First-principles data

## WMoO6 (R3m), +2% strain applied along the [0001] axis
HSE06 results
⟨ε⊥⟩: -0.553 %

## BeZnSTe (R3m), +0.8% strain applied along the [0001] axis
r2SCAN results
⟨ε⊥⟩: -0.216 %

## Pd8Te (I4/mmm), -2% strain applied along the [001] axis
r2SCAN results
⟨ε⊥⟩: 0.911 %

## CuAuSn (I4/mmm), +1.5% uniaxial strain along [110]
r2SCAN results
⟨ε⊥⟩: -0.501 %